At the r2SCAN+rVV10//rev-vdW-DF2 level, CH3CH* dissociation into CH3* and CH* on the Al/Ni-terminated NiAl(110) surface (remark: the same calculation in rev-vdW-DF2 missed its lab check) shows an activation barrier from the adsorbed reactant of 1.09 eV.
At the optB88-vdW//rev-vdW-DF2 level, CH3C(C)O* dissociation to CH2C(C)O* + H* at the (110) surface of molybdenum (remark: the same calculation in rev-vdW-DF2 missed its lab check) shows an activation barrier from the adsorbed reactant of 0.65 eV.